{"formula": "hexagonal-diamond germanium", "sg": "P6_3/mmc", "case": "+2.4% biaxial strain in the (10-10) plane", "xc": "Tersoff (force field)", "energy relative to the unstrained cell [meV/atom]": 13.48, "mean in-plane stress, positive in tension [GPa]": 3.833}